Calculated properties

bare CoSi2(111), ending in a Si-Co-Si trilayer, Si atom (in H7NSi3; bonded to 3 H and N) of reacted trisilylamine (split into H7NSi3 (on Co and Si), H (on Co) and H (on Co and Si)), coverage 0.91 per nm² by PBEsol ΔSCF on r2SCAN+rVV10 geometries (remark: its lab check passed, but had no case like this; other products may be lower) -> Fermi-referenced Si 2p3/2 XPS binding energy calibrated to a single measured peak 101.00 eV, ΔBE(Si 2p3/2) vs. the substrate peak 1.42 eV
bare Si(100) slab with p(2×2) dimer buckling, surface Si atom (bonded to 3 Si, and to Mg of the adsorbate; level with the adsorbate-free surface's top heavy atom; one of 2 alike) beside intact adsorbed MgCp2, coverage 0.85 × 10¹⁴ cm⁻² by r2SCAN ΔSCF on r2SCAN+rVV10 geometries (remark: its lab check passed, but had no case like this; partly dissociated, with a bond stretched by over 18%) -> binding energy E$_b$ of the silicon 2p3/2 level with respect to the vacuum level of the surface without adsorbates (calibrated to one measured line) 103.81 eV, ΔBE(Si 2p3/2) vs. the substrate peak -0.43 eV, Si 2p3/2 initial-state shift vs. the substrate line -0.36 eV, Si 2p3/2 XPS shift due to final-state effects, measured from the substrate's own peak -0.07 eV